First-principles data

W₂TiMoTe₈ in P-6m2, neutral Te vacancy (site 4 of 4), 36-site supercell, all Δμ = 0 relative to the elemental phases by r2SCAN+rVV10+SOC (remark: doubtful: it includes the strain energy of another functional's geometry) => E_f 0.46 eV
Ta₂Ni₅ in C2/c, neutral native Ta interstitial, cell size N_atoms = 28 by TM => DOS within ~0.4 eV of EF 0.695 states/eV per atom
BaIrF₆ in R-3m by vdW-DF2 => DOS within ~0.4 eV of EF 0.612 states/eV per atom, near-EF spin polarization -63.01 %, largest single-site spin moment (m_max) 0.697 Bohr magnetons
MnPdP(100) in P4/nmm, film 3.6 angstroms in thickness by hybrid DFT (HSE06) (remark: doubtful: it includes the strain energy of another functional's geometry) => surface energy γ 0.49 J/m^2